Calculations on In2Al2STe3 (P3m1) (+2% biaxial strain in the (0001) plane, other dimensions held) with r2SCAN+D3(BJ) yield a computed band-gap energy of 0.65 eV.
Calculations on orthorhombic TaPt6Pb (Cmmm) (Cmmm-ordered) with hybrid DFT (HSE06) yield a computed band-gap energy of 0.00 eV.
With hybrid DFT (HSE06), we obtain for monoclinic Pb2CuWO6 (C2/m) a computed band-gap energy of 2.19 eV.
Calculations on Ca2CoRh3 (R-3m) with DFT (LDA) yield a computed band-gap energy of 0.00 eV.
Calculations on trigonal WMo2S2Se2Te2 (P3m1) ((0001) biaxial strain, ε_∥ = -3%, ε_⊥ = 0) with r2SCAN+SOC (remark: doubtful: the gap is so narrow that the bands may be crossed or inverted) yield a computed band-gap energy of 0.03 eV.
With evGW0@r2SCAN, we obtain for monoclinic Hf2Te3SCl4 (Cm) a computed band-gap energy of 1.92 eV.
With TASK, we obtain for monoclinic Pb2MgZn3S6 (Pm) a computed band-gap energy of 2.58 eV.
Calculations on monoclinic C3H8ClNO4 (P2_1/c) (pressurized to 4 GPa) with DFT (LDA) yield a computed band-gap energy of 6.79 eV.